- W(CH3)* → W(CH2)* + H* on the Si-terminated tetragonal WSi2(112) surface: r2SCAN+rVV10//rev-vdW-DF2 (remark: the same calculation in rev-vdW-DF2 missed its lab check; the barrier may be too low, as DFT didn't follow the whole path) forward activation barrier from the adsorbed reactant 0.76 eV
- reaction Al(CH3CH(CH2)CH3)(acac)* → Al(acac)* + CH3CH(CH2)CH3* on Al-terminated RuAl(100), acac: acetylacetonate: optB88-vdW//rev-vdW-DF2 (remark: the same calculation in rev-vdW-DF2 missed its lab check) forward activation barrier from the adsorbed reactant 1.09 eV
- reaction MoO(Cp)* → MoO* + (Cp)* on Mo(110): optB88-vdW//rev-vdW-DF2 (remark: the same calculation in rev-vdW-DF2 missed its lab check) forward activation barrier from the adsorbed reactant 0.88 eV
- decomposition of surface-bound W(OH)F4 to surface-bound WOF4 and hydrogen adatom on W(110): rev-vdW-DF2 (remark: this method missed its lab check) forward activation barrier from the adsorbed reactant 0.67 eV
- the reaction CH3NH* → CH3* + NH* on Si-terminated TaSi2(10-12): r2SCAN+rVV10//rev-vdW-DF2 (remark: the same calculation in rev-vdW-DF2 missed its lab check; the surface itself rearranges) forward activation barrier from the adsorbed reactant 2.28 eV
- SiI2OC(CH3)(CHC(CH3)(O))(ads) → SiIOC(CH3)(CHC(CH3)(O))(ads) + I(ads) on CoSi2(111) (Si-terminated): r2SCAN+rVV10//rev-vdW-DF2 (remark: the same calculation in rev-vdW-DF2 missed its lab check) forward activation barrier from the adsorbed reactant 0.00 eV
- loss of one Cl atom from adsorbed SiClI3 to the surface, forming SiI3* and Cl*, on Si-terminated TiSi2 (C54) (111): optB88-vdW//rev-vdW-DF2 (remark: the same calculation in rev-vdW-DF2 missed its lab check; only an estimate, as no saddle converged) forward activation barrier from the adsorbed reactant 0.40 eV, E_TS relative to the gas-phase reactant -0.41 eV
- the reaction Ir(acac)3* → Ir(acac)2* + acac* on Ir(111), acac: acetylacetonate: optB88-vdW//rev-vdW-DF2 (remark: the same calculation in rev-vdW-DF2 missed its lab check; the barrier may be far too high, as the path may not begin at the reactant's lowest pose; DFT didn't follow the whole path) forward activation barrier from the adsorbed reactant 1.24 eV, E_TS relative to the gas-phase reactant -0.98 eV
- reaction MoH2(Cp)* → MoH(Cp)* + H* on Si-terminated hexagonal MoSi2(10-11): optB88-vdW//rev-vdW-DF2 (remark: the same calculation in rev-vdW-DF2 missed its lab check) forward activation barrier from the adsorbed reactant 0.23 eV
- decomposition of surface-bound RuHOF3 to surface-bound RuOF3 and hydrogen adatom on Ru(0001): r2SCAN+rVV10//rev-vdW-DF2 (remark: the same calculation in rev-vdW-DF2 missed its lab check; further bonds break past the saddle) forward activation barrier from the adsorbed reactant 0.49 eV
- cleavage of adsorbed cyclo[CH(SiH2)CHCHCHCH] into adsorbed cyclopentadienyl and adsorbed SiH2 on the mixed Co/Si-terminated CoSi(100) surface: RPBE//rev-vdW-DF2 forward activation barrier from the adsorbed reactant 0.72 eV
- surface reaction cyclo[CH(O)CHCHCHCH](ads) → cyclo[CCH(O)CHCHCH](ads) + H(ads) on Rh(211): optB88-vdW//rev-vdW-DF2 (remark: the same calculation in rev-vdW-DF2 missed its lab check) forward activation barrier from the adsorbed reactant 0.79 eV
- dissociation step *CHOH → *CH + *OH on the (110) facet of NiAl terminated by both Al and Ni: RPBE//rev-vdW-DF2 forward activation barrier from the adsorbed reactant 0.20 eV
- dissociation of adsorbed AlI2 into adsorbed AlI and I on the Al/Sc-terminated Al3Sc(111) surface: r2SCAN+rVV10//rev-vdW-DF2 (remark: the same calculation in rev-vdW-DF2 missed its lab check) forward activation barrier from the adsorbed reactant 0.04 eV
- reaction N2H4* → 2 NH2* on N-terminated ε-TaN(10-11): optB88-vdW//rev-vdW-DF2 (remark: the same calculation in rev-vdW-DF2 missed its lab check) forward activation barrier from the adsorbed reactant 0.24 eV, E_TS relative to the gas-phase reactant -1.82 eV
- the reaction Al(iPr-amd)Cl2* → AlCl2* + iPr-amd* on Al/Co-terminated CoAl(110), iPr-amd: N,N'-diisopropylacetamidinate: rev-vdW-DF2 (remark: this method missed its lab check; the program warned about an electronic state) forward activation barrier from the adsorbed reactant 0.10 eV